We ran PET-MAD-S 1.6 (machine-learned potential) on orthorhombic LaAlPAs (Pmm2) and found that its formation energy per atom is -0.83 eV/atom.